Calculated properties

- MnAu2F8 [P-1]: r²SCAN+U+rVV10 size of the spin moment per manganese atom with spin-orbit interaction included 3.17 Bohr magnetons, size of the spin moment per gold atom with spin-orbit interaction included 0.25 Bohr magnetons
- Al2AuPtTi2 [P-6m2]: r2SCAN meta-GGA size of the spin moment per titanium atom with spin-orbit interaction included 0.65 Bohr magnetons, total spin moment (SOC included) 1.72 μB per formula unit
- BaYOsO6 [P312]: r2SCAN meta-GGA size of the spin moment per osmium atom with spin-orbit interaction included 0.38 Bohr magnetons, total spin moment (SOC included) 0.92 μB per formula unit
- Mn8TaHf3 [P1]: r2SCAN meta-GGA size of the spin moment per tantalum atom with spin-orbit interaction included 0.17 Bohr magnetons, size of the spin moment per manganese atom with spin-orbit interaction included 3.02 Bohr magnetons
- Pt4GdLi [F-43m]: r2SCAN meta-GGA size of the spin moment per gadolinium atom with spin-orbit interaction included 7.05 Bohr magnetons, total spin moment (SOC included) 7.21 μB per formula unit
- Hf4MnN5 [I4/m]: r2SCAN meta-GGA size of the spin moment per manganese atom with spin-orbit interaction included 3.94 Bohr magnetons
- NaYNiWO6 [P21]: r²SCAN+U size of the spin moment per nickel atom with spin-orbit interaction included 1.70 Bohr magnetons
- PuCr2CuO8 [Cmmm]: r²SCAN+U size of the spin moment per copper atom with spin-orbit interaction included 0.84 Bohr magnetons, size of the spin moment per chromium atom with spin-orbit interaction included 1.98 Bohr magnetons, size of the spin moment per plutonium atom with spin-orbit interaction included 2.18 Bohr magnetons, total spin moment (SOC included) 4.91 μB per formula unit
- PuLa3Rb3O8 [R-3m]: r2SCAN meta-GGA size of the spin moment per plutonium atom with spin-orbit interaction included 3.37 Bohr magnetons, total spin moment (SOC included) 3.83 μB per formula unit
- MnNiSbO6 [P-31c]: r²SCAN+U size of the spin moment per nickel atom with spin-orbit interaction included 1.79 Bohr magnetons, size of the spin moment per manganese atom with spin-orbit interaction included 2.55 Bohr magnetons, size of the spin moment per oxygen atom with spin-orbit interaction included 0.18 Bohr magnetons
- Pt5Ni7 [P2]: r2SCAN meta-GGA size of the spin moment per platinum atom with spin-orbit interaction included 0.29 Bohr magnetons, total spin moment (SOC included) 7.32 μB per formula unit
- MgRhOsO6 [P42nm]: r2SCAN meta-GGA size of the spin moment per osmium atom with spin-orbit interaction included 0.36 Bohr magnetons
- YAm3Ti4O12 [P1]: r²SCAN+U size of the spin moment per americium atom with spin-orbit interaction included 5.67 Bohr magnetons, total spin moment (SOC included) 6.12 μB per formula unit
- NiHgCsF6 [Imma]: r²SCAN+U size of the spin moment per nickel atom with spin-orbit interaction included 0.92 Bohr magnetons
- Ir2RuCoO8 [Cmmm]: r²SCAN+U size of the spin moment per cobalt atom with spin-orbit interaction included 2.43 Bohr magnetons, size of the spin moment per ruthenium atom with spin-orbit interaction included 0.81 Bohr magnetons
- NpBeBaS4 [P2_1/m]: r2SCAN meta-GGA size of the spin moment per neptunium atom with spin-orbit interaction included 2.76 Bohr magnetons, total spin moment (SOC included) 2.86 μB per formula unit
- RbSr2PuO5 [Immm]: r2SCAN meta-GGA size of the spin moment per plutonium atom with spin-orbit interaction included 2.61 Bohr magnetons
- Os4CeAs12 [Im-3]: r2SCAN meta-GGA size of the spin moment per cerium atom with spin-orbit interaction included 0.61 Bohr magnetons
- MoPu3Ba4O12 [P-1]: r²SCAN+U size of the spin moment per plutonium atom with spin-orbit interaction included 3.33 Bohr magnetons, size of the spin moment per molybdenum atom with spin-orbit interaction included 1.14 Bohr magnetons
- Fr2LiGdCl6 [Fm-3m]: r²SCAN+rVV10 size of the spin moment per gadolinium atom with spin-orbit interaction included 6.91 Bohr magnetons, total spin moment (SOC included) 6.97 μB per formula unit
- AuPd3 [Pmmn]: r2SCAN meta-GGA size of the spin moment per palladium atom with spin-orbit interaction included 0.24 Bohr magnetons, total spin moment (SOC included) 0.73 μB per formula unit
- Pu2PaMnO8 [Cmm2]: r²SCAN+U size of the spin moment per manganese atom with spin-orbit interaction included 4.25 Bohr magnetons, total spin moment (SOC included) 11.68 μB per formula unit
- Bi5MnZr10 [I422]: r2SCAN meta-GGA size of the spin moment per manganese atom with spin-orbit interaction included 3.77 Bohr magnetons
- LaCoSb [Cmcm]: r2SCAN meta-GGA size of the spin moment per cobalt atom with spin-orbit interaction included 1.57 Bohr magnetons